First-principles data

ordered Sc0.8In0.2N [R-3m, rhombohedral]
functional: DFT-LDA
electron effective mass: 0.37 m_e